Simulation summary

We ran DFT-HSE06 on substitutional In on the Ga site paired with substitutional Te on the As site in GaAs and found that its binding energy of the complex (energy released on pairing) for In_Ga× + Te_As• -> (In_Ga–Te_As)• is -0.01 eV.

We ran r2SCAN+U on the Rb2Mn(SO4)2·6H2O(001) surface [No. 14] (top layer H (out of OH2), then half a layer of H, OH (out of OH2) and 2 O) and found that its outward relaxation of surface H atoms relative to the slab center is -1.14 Å.

We ran r2SCAN+rVV10 with HSE06 band edges on substitutional Mg on the Ga site in GaInAg2Te4 [No. 82] (growth conditions most conducive to defect formation) and found that its formation energy with the Fermi level at midgap is 0.25 eV.

We ran DD-RSH-CAM on a vacant O site in BiO4N [No. 54] (crystallographic site 4d, (x, y, z) = (0.25, 0, 0.01)) (remark: further charges may be stable) and found that its transition level ε(0/2+) measured from the VBM is 3.23 eV and its transition level ε(0/2+) measured down from the CBM is 1.86 eV.

We ran DFT-HSE06 on a random solid solution of V0.25Zr0.75O2 [No. 14] and found that its calculated band gap is 2.80 eV.

We ran r2SCAN+rVV10 on the Bi2GeTe4(0001) surface [No. 166] (top layer Te, then Bi, from the bulk band edges) and found that its electron affinity χ is 4.28 eV.

When substitutional Br on the Se site in AgTmSe2 [No. 19] (lattice site 4a (0.23 0.58 0.73), growth environment most favourable for its incorporation) is calculated with r2SCAN with HSE06 band edges, the defect formation energy at the valence band maximum (q = +1) is -0.06 eV, the defect formation energy at the valence band maximum (q = 0) is 1.95 eV and the defect formation energy at the valence band maximum (q = -1) is 4.40 eV.

We ran DFT-r2SCAN on the Cu2Ba3O5(112) surface [No. 71] (top layer Cu, then O, from the bulk band edges) and found that its ionisation energy is 4.39 eV.

When the CaSr2O3(10-12) surface [No. 164] (top layer CaSr2O3, then CaSr2O3) is calculated with DFT-r2SCAN, the surface energy is 0.64 J/m².

We ran r2SCAN with HSE06 band edges on interstitial Si in LiSi2N3 [Cmc21] (in the growth that favours it most) and found that its formation energy with the Fermi level at midgap is 7.54 eV.

We ran DFT-r2SCAN on the Ta3LuO9(10-2) surface [No. 11] (top layer 2 O, then 2 O and O, from the bulk band edges) and found that its ionisation energy is 7.96 eV.

We ran DFT-r2SCAN on the Mn(110) surface [No. 213] (top layer Mn, then 2 Mn) and found that its electron work function is 4.04 eV. In experiments on Mn (I-43m), the work function is 3.83 eV (recommended value).